W<sub>5</sub>Ag<sub>2</sub> intermetallic (C2/m) was studied in EAM (force field), where its V/N equals 16.7 Å3/atom.